With optB88-vdW//r²SCAN+rVV10, we obtain for the reaction O-H* + HfCl4 → O-HfCl3* + HCl at a full inhibitor layer of 1,2-ethanedithiol (bound by ethanedithiol + OH* → C2H5S2* + H2O; 3.3 per nm²) on amorphous HfO$_{2}$ with 6.7 OH/nm² (surface cell area 1.19 nm²) (remark: not checked against measurements; one patch of a glass that a learned potential made) a reaction energy before product desorption, relative to the separated reactants of -1.14 eV.
Calculations on the reaction SiMe2(C2H4CF3)(NMe2) → C7H15F3NSi* + H* (by C-H scission, with the H going to the surface's N; SiMe2(C2H4CF3)(NMe2) = (dimethylamino)dimethyl(3,3,3-trifluoropropyl)silane) on bare TiN(100) slab (1.16 nm² slab cell, gas phase at 10 Pa) with transition-state theory on rev-vdW-DF2//r²SCAN+rVV10 (remark: this method missed its lab check on sticking probabilities; crowded by its periodic images; the product can fall back, so it assumes a further step that takes 1 s; with estimated vibrations) yield a log10(net TOF / s⁻¹) at 150 °C, without competing reactions of -14.4, a log10(net TOF / s⁻¹) at 250 °C, without competing reactions of -15.0, a log10(net TOF / s⁻¹) at 350 °C, without competing reactions of -15.4 and a log10(net TOF / s⁻¹) at 450 °C, without competing reactions of -15.6.